1. Hf3Zr4VN8 (space group R-3m), neutral V-on-Zr antisite (site 2 of 2), 32-atom cell: DFT-PBEsol N(E) within ~0.4 eV of E$_{F}$ 0.363 states/eV per atom, spin polarisation in the vicinity of the Fermi level 12.50 %, total magnetic moment per cell 4.945 Bohr magnetons, largest local spin magnetic moment μ$_{spin}$ 1.537 Bohr magnetons
2. orthorhombic AlCu$_{5}$Ni$_{2}$ (space group Pbam): WC N(E) within ~0.4 eV of E$_{F}$ 0.341 states/eV per atom
3. gamma-Nb$_{5}$Si$_{3}$, sodium incorporated on the niobium sublattice (8-fold site), substituted fraction x = 1/20: HSE12s N(E) within ~0.4 eV of E$_{F}$ 0.506 states/eV per atom
4. trigonal AlCu$_{4}$Co$_{3}$ (space group P3m1), manganese incorporated on the copper sublattice (site 3 of 4), dopant: Mn, 6.25%: OFR2 N(E) within ~0.4 eV of E$_{F}$ 0.612 states/eV per atom, spin polarisation in the vicinity of the Fermi level -47.40 %, total magnetic moment per cell 24.12 Bohr magnetons, largest local spin magnetic moment μ$_{spin}$ 3.543 Bohr magnetons
5. rhombohedral PdMg$_{3}$Ca$_{2}$ (space group R$\bar{3}$m), zinc incorporated on the magnesium sublattice, dopant: Zn, 16.7%: DFT-PBEsol N(E) within ~0.4 eV of E$_{F}$ 0.619 states/eV per atom
6. monoclinic Ag$_{2}$Pd$_{5}$ (space group C2/c), lead incorporated on the silver sublattice, dopant: Pb, 25%: DFT-PBEsol N(E) within ~0.4 eV of E$_{F}$ 1.045 states/eV per atom
7. rhombohedral Co$_{8}$Ti$_{3}$Sc (space group R3m): DFT-r2SCAN (remark: doubtful: a missing or small moment may come from starting with too little spin, or none) N(E) within ~0.4 eV of E$_{F}$ 1.275 states/eV per atom
8. HfCoNi4 (space group F-43m), neutral Co vacancy, 24-atom cell: DFT (LDA) N(E) within ~0.4 eV of E$_{F}$ 1.276 states/eV per atom, spin polarisation in the vicinity of the Fermi level -38.09 %, total magnetic moment per cell 5.839 Bohr magnetons, largest local spin magnetic moment μ$_{spin}$ 1.383 Bohr magnetons
9. NbRhSi (space group Pnma), neutral Nb-on-Rh antisite, 24-atom cell: DFT-r2SCAN N(E) within ~0.4 eV of E$_{F}$ 0.475 states/eV per atom
10. triclinic Ti$_{3}$Te$_{5}$ (space group P$\bar{1}$), sulfur incorporated on the tellurium sublattice (site 4 of 5), substituted fraction x = 1/20: DFT-HSE06 (remark: doubtful: this method may have relaxed the cell to another structure than the given one) N(E) within ~0.4 eV of E$_{F}$ 0.387 states/eV per atom
11. orthorhombic MoW$_{3}$Nb$_{2}$C$_{6}$ (space group Pmm2): DFT (LDA) N(E) within ~0.4 eV of E$_{F}$ 0.454 states/eV per atom
12. CsMnVCl6 (space group P312), neutral V interstitial, 27-atom cell: DFT-PBEsol N(E) within ~0.4 eV of E$_{F}$ 0.453 states/eV per atom, spin polarisation in the vicinity of the Fermi level 98.71 %, total magnetic moment per cell 26 Bohr magnetons, largest local spin magnetic moment μ$_{spin}$ 4.396 Bohr magnetons
13. monoclinic AuIrRhRuMg$_{4}$ (space group P2/m): DFT-r2SCAN N(E) within ~0.4 eV of E$_{F}$ 0.649 states/eV per atom, enthalpy of mixing ΔH$_{mix}$ from the R$\bar{3}$m end members Mg$_{4}$Rh$_{2}$IrAu and Mg$_{4}$Ru$_{2}$IrAu 3.029 meV atom⁻¹
14. tetragonal Ru$_{2}$Ti$_{3}$Zr (space group P4/mmm), magnesium incorporated on the titanium sublattice (13-fold site), substituted fraction x = 1/12: DFT-PBEsol N(E) within ~0.4 eV of E$_{F}$ 0.731 states/eV per atom
15. hexagonal Rh$_{3}$W (space group P6$_{3}$/mmc), silver incorporated on the rhodium sublattice, substituted fraction x = 1/18: DFT-PBEsol N(E) within ~0.4 eV of E$_{F}$ 0.699 states/eV per atom
16. orthorhombic Nb$_{3}$Ge (space group Cmcm): r2SCAN+D3(BJ)-ATM N(E) within ~0.4 eV of E$_{F}$ 0.621 states/eV per atom
17. cubic V$_{3}$Te (space group Pm$\bar{3}$n): DFT-r2SCAN N(E) within ~0.4 eV of E$_{F}$ 0.616 states/eV per atom, isotropic shear modulus μ (Hill approximation) 106.2 GPa, Hill-averaged Young's modulus 268.7 GPa, elastic stiffness c11 365.2 GPa, elastic stiffness c12 103.5 GPa, elastic stiffness c44 92.29 GPa
18. tetragonal NiPt$_{4}$Co$_{3}$ (space group I4/mmm), neutral cobalt vacancy (next to 4 Ni and 8 Pt), 32 atoms/cell: DFT-r2SCAN N(E) within ~0.4 eV of E$_{F}$ 0.817 states/eV per atom, spin polarisation in the vicinity of the Fermi level -59.30 %, total magnetic moment per cell 32.84 Bohr magnetons, largest local spin magnetic moment μ$_{spin}$ 2.251 Bohr magnetons
19. tetragonal Pd$_{9}$TaY$_{2}$ (space group P4/mmm): r2SCAN-L N(E) within ~0.4 eV of E$_{F}$ 0.183 states/eV per atom
20. triclinic Pd$_{4}$Zr$_{3}$Sb$_{4}$ (space group P1), neutral zirconium interstitial, 33 atoms/cell: r2SCAN+SOC N(E) within ~0.4 eV of E$_{F}$ 0.416 states/eV per atom
21. rhombohedral RhSrF$_{6}$ (space group R$\bar{3}$m), neutral fluorine interstitial, 24 atoms/cell: TASK N(E) within ~0.4 eV of E$_{F}$ 0.278 states/eV per atom, spin polarisation in the vicinity of the Fermi level -80.33 %, total magnetic moment per cell 2 Bohr magnetons, largest local spin magnetic moment μ$_{spin}$ 0.749 Bohr magnetons
22. WNbTe₄, 2D sheet: DFT-PBEsol N(E) within ~0.4 eV of E$_{F}$ 0.690 states/eV per atom
23. trigonal NbS (space group P$\bar{3}$m1): r2SCAN+SOC N(E) within ~0.4 eV of E$_{F}$ 0.606 states/eV per atom
24. alpha-MoFeO₄: DFT-HSE06 N(E) within ~0.4 eV of E$_{F}$ 0.000 states/eV per atom, largest local spin magnetic moment μ$_{spin}$ 3.598 Bohr magnetons